{"formula": "clean (11-20) surface of the 4H polytype of SiC", "case": "surface Si atom (bonded to 3 C, and to C of the adsorbate; 0.1 Å above the adsorbate-free surface's top heavy atom) beside reacted SiMe3Cl (split into C2H6ClSi (on C and Si) and CH3 (on Si)), surface concentration Γ = 0.93 nm⁻²", "xc": "r²SCAN+rVV10", "remark": "other products may be lower", "shortest bond length Si-C [Å]": 1.83, "longest bond length Si-C [Å]": 1.93, "bond length Si-C (to the adsorbate) [Å]": 1.88}